Compound & Space group & Case & Functional & Remark & Result \\
\hline
gas-phase reaction Sn(CH3O)3(CH3) + CH3OH → Sn(CH3O)4 + CH4 & - & - & transition-state theory with Eckart tunneling on r²SCAN-D4//ωB97X-D3(BJ) & the same calculation in ωB97M-V missed its lab check on rates & log₁₀ of the rate coefficient in cm³ molecule⁻¹ s⁻¹ at 100 °C in the high-pressure limit -27.9; log₁₀ of the rate coefficient in cm³ molecule⁻¹ s⁻¹ at 200 °C in the high-pressure limit -25.2; log₁₀ of the rate coefficient in cm³ molecule⁻¹ s⁻¹ at 300 °C in the high-pressure limit -23.3; log₁₀ of the rate coefficient in cm³ molecule⁻¹ s⁻¹ at 400 °C in the high-pressure limit -22.0 \\
amorphous HfO2 with a surface fluorine density of 6.7 nm⁻² & - & surface Hf atom (bonded to 5 O and F, and to Cl of the adsorbate; 3.4 Å below the adsorbate-free surface's top heavy atom) beside intact adsorbed AlCl3, coverage 0.84 per nm² & HSE06 ΔSCF on r²SCAN+rVV10 geometries & its lab check passed, but had no case like this; one small patch, and a learned potential made the glass; the surface is metastable, as it has a lower form; its calibration, in a metal, may not carry over; less sure for a transition metal in a compound & Hf 4f7/2 binding energy (referenced to the vacuum level of the adsorbate-free surface, calibrated to one measured line) 22.51 eV \\
3C-carborundum & - & Be(Si), 3C polytype, charge -1, spin 1/2, about C3v symmetry, nucleus: Si with 4 C at 1.86 to 1.90 Å, 4.87 Å from the atom with the most spin, mean of 3 alike & HSE & the isotropic part lacks core polarization & Fermi-contact hyperfine coupling a for silicon-29 -4.99 MHz; A_dip(²⁹Si) (A∥ = A_iso + 2A_dip) -1.62 MHz \\
interstitial O in a stack of amorphous HfO2 between Ru(0001) electrodes & - & 3.0 Å from the electrode's outer plane at interface 1, 10.5×10¹³ per cm² & LAK & one site in one model; includes another atom's leaving its site; only its sign was checked against measurements & electron Schottky barrier shift (positive if the effective work function rises) -0.04 eV \\
bixbyite In2O3 & Ia-3 & Be on In's site, charge 0, spin 1/2, on the In site with 6 O at a mean 2.19 Å, about C1 symmetry, nucleus: In with 6 O at 2.09 to 2.21 Å, 2.18 Å from the atom with the most spin & r²SCAN on HSE06 geometries & a lower, rearranged state exists; the isotropic part lacks core polarization & A_iso(¹¹⁵In) -114 MHz; anisotropic ¹¹⁵In hyperfine interaction constant b (A∥ = a + 2b) -3.53 MHz \\
gaseous Mn(SiH3)(CO)4 & - & name: tetracarbonyl(silyl)manganese & ωB97M-V//ωB97X-D3(BJ) & not checked against measurements; the double hybrid and the other functionals disagree & EA (vertical) 2.02 eV \\
amorphous Al2O3 with 7.2 OH per nm² & - & Si atom (in a molecule with no bond to the surface; bonded to 3 H and N; one of 3 alike) of intact adsorbed trisilylamine, coverage 0.90 per nm² & r²SCAN ΔSCF on r²SCAN+rVV10 geometries & its lab check passed, but had no case like this; one small patch, and a learned potential made the glass; the surface is metastable, as it has a lower form & Si 2p3/2 binding energy (referenced to the vacuum level of the adsorbate-free surface, calibrated to one measured line) 105.84 eV \\
In-Ga-Zn oxide (amorphous, 2:1:1 metal atomic ratio) & - & O atom (bonded to 2 In and 2 Zn; 3.07 Å from the defect) at an O vacancy holding one H (charge +1; as H on metal; the missing O was bonded to 3 In and 1 Zn; nearest metals In at 2.0 Å, Zn at 2.0 Å, In at 2.3 Å, In at 2.4 Å and Ga at 3.2 Å) & HSE06 on r²SCAN geometries & such values missed their lab check; a learned potential made the glass & nuclear quadrupole coupling constant C_Q of ¹⁷O 2.65 MHz \\